DFT results

Q: What does CHGNet 0.3.0 (machine-learned potential) give for the (010) surface of MgZn3O4 (Amm2) (11.9 Å film)?
A: The surface energy is 2.10 J m⁻².

Q: What does DFT (PBE) give for the rock salt PbSe (0 0 1) surface (Fm-3m, no. 225) (12.4 Å film)?
A: The surface energy is 0.15 J m⁻².

Q: What does PBE+D3(BJ) give for the MgHgZnTe3 (11-20) surface (P3m1, no. 156) (9.0 Å film) (remark: doubtful: it includes the strain energy of another functional's geometry)?
A: The surface energy is 0.37 J m⁻².

Task: estimate the r2SCAN meta-GGA result for the AlGa2As3 (11-20) surface (P3m1, no. 156) (4.0 Å film).
Answer: surface energy 0.61 J m⁻²

Q: What does DFT-LDA give for the Te (1 0 0) surface (Cmmm, no. 65) (11.3 Å film)?
A: The surface energy is 0.41 J m⁻².

Q: What does PET-OMat-S (machine-learned potential) give for the HfMg (11-20) surface (P-6m2, no. 187) (6.1 Å film)?
A: The surface energy is 1.18 J m⁻².

Task: estimate the DFT-LDA result for the RuRhAl2 (1 1 0) surface (P4/mmm, no. 123) (4.2 Å film) (remark: doubtful: it includes the strain energy of another functional's geometry).
Answer: surface energy 2.66 J m⁻²

Task: estimate the PET-MAD-S 1.6+D3(BJ) (machine-learned potential) result for the GaAl3Sb4 (11-20) surface (R3m, no. 160) (8.8 Å film).
Answer: surface energy 0.76 J m⁻²

Q: What does DFT (PBE) give for the NaSrP (10-10) surface (P-62m, no. 189) (6.7 Å film)?
A: The surface energy is 0.70 J m⁻².

Task: estimate the DFT-LDA result for the HfTi5N6 (1 0 0) surface (C2/m, no. 12) (9.0 Å film).
Answer: surface energy 3.17 J m⁻²

Q: What does r2SCAN+rVV10 give for the (010) surface of LiInSe2 (Pna21) (4.3 Å film)?
A: The surface energy is 0.48 J m⁻².

Q: What does PBE+D3(BJ) give for the InBP2 (11-20) surface (P3m1, no. 156) (3.7 Å film) (remark: doubtful: it includes the strain energy of another functional's geometry)?
A: The surface energy is 0.31 J m⁻².

Q: What does DFT (PBEsol) give for the (010) surface of SiO2 (Pna21) (14.3 Å film) (remark: doubtful: it includes the strain energy of another functional's geometry)?
A: The surface energy is 1.97 J m⁻².
Measurements on SiO2 (amorphous) find a mean surface energy of 0.27 J/m² (surface enthalpy).

Task: estimate the BLYP result for the HfPtGe2 (1 0 0) surface (Pmn2_1, no. 31) (5.7 Å film) (remark: doubtful: it includes the strain energy of another functional's geometry).
Answer: surface energy 0.74 J m⁻²

Q: What does r2SCAN meta-GGA give for the Sc2Ni2Sn (1 0 0) surface (P4/mbm, no. 127) (7.0 Å film) (remark: doubtful: it includes the strain energy of another functional's geometry)?
A: The surface energy is 1.59 J m⁻².

Task: estimate the DFT (PBE) result for the Cd2HgSeTe2 (11-20) surface (P3m1, no. 156) (9.0 Å film) (remark: doubtful: it includes the strain energy of another functional's geometry).
Answer: surface energy 0.15 J m⁻²

Task: estimate the EAM (force field) result for the TaW (0 1 0) surface (Cmmm, no. 65) (9.1 Å film).
Answer: surface energy 2.26 J m⁻²

Q: What does r2SCAN meta-GGA give for the Ag2CuSn (1 0 0) surface (Pmn2_1, no. 31) (4.6 Å film)?
A: The surface energy is 0.75 J m⁻².

Task: estimate the r2SCAN+D3(BJ)-ATM result for the Al2GeSiO7 (0 1 0) surface (Cm, no. 8) (3.9 Å film) (remark: doubtful: the cell's symmetry or starting geometry may have kept it from a lower structure).
Answer: surface energy 2.49 J m⁻²

Task: estimate the SCAN result for the Ti (1 1 0) surface (Fm-3m, no. 225) (10.0 Å film) (remark: doubtful: it includes the strain energy of another functional's geometry).
Answer: surface energy 2.06 J m⁻²
In experiments on Ti (phase not stated), the mean surface energy is 1.69 J/m² (at the melting point).

Task: estimate the Stillinger-Weber (force field) result for the (010) surface of Zn3STe2 (Cm) (18.9 Å film).
Answer: surface energy 0.82 J m⁻²

Task: estimate the PET-OMat-S (machine-learned potential) result for the (010) surface of CoNiAl2 (Pmc21) (14.8 Å film).
Answer: surface energy 1.90 J m⁻²

Q: What does DFT-LDA give for the FeCl2 (1 0 0) surface (P4_2/mnm, no. 136) (11.9 Å film) (remark: not the ground state)?
A: The surface energy is 0.33 J m⁻².

Task: estimate the DFT (PBEsol) result for the (11-20) surface of ScInN2 (R-3m) (6.5 Å film).
Answer: surface energy 2.10 J m⁻²